Compound	Space group	Functional	Remark	Energy relative to the composition-weighted average of TaRu$_{3}$Al$_{2}$ and TaRu$_{3}$Zn$_{2}$ in their P4/mmm forms [meV/atom]
Ta$_{2}$Ru$_{6}$Al$_{3}$Zn	I4mm, no. 107	r2SCAN	doubtful	7.007